Computed values

| Crystal | System | Method | Remark | Effective CN in cation plane 7, counted from the surface toward which the polarization points |
|---|---|---|---|---|
| a free-standing (0001) film of 7 cation layers cut from wurtzite (P63mc) GaN | 2×2 cell, with 3 × (OH⁻ added on the positive face and H⁺ added on the negative face) per 35 Å² cell | r2SCAN+rVV10 | not checked against measurements | 4.0 |